Within r2SCAN with HSE06 band edges, La on Hg's site in HgCdO2 [C2/m] (remark: The perfect crystal gains by a distortion that a defect or a carrier set off in the larger supercell, so it is probably unstable at 0 K, and these numbers are for the undistorted form) is found to have a (0/+) charge transition level above the VBM of 1.86 eV and a (0/+) charge transition level below the CBM of 0.07 eV.
Within r2SCAN meta-GGA, Ruddlesden-Popper FeSr2O4 (101) (O termination above Sr) is found to have a workfunction of 4.44 eV.
Within HSE06 hybrid DFT, the H_i–Sr_Zr center in monoclinic ZrO2 [P2_1/c, monoclinic] (remark: the host may rearrange around Sr_Zr–H_i(+2); a lower state of Sr_Zr–H_i(+2) may be missing; shallow levels aren't counted) is found to have a highest stable charge state q_max of 2 e.
Within DD-RSH-CAM, the Bi_i defect in BaBi2O6 (barium bismuth oxide) [P-31m, trigonal] is found to have a (+/3+) charge transition level above the VBM of 3.14 eV and a (+/3+) charge transition level below the CBM of 1.05 eV.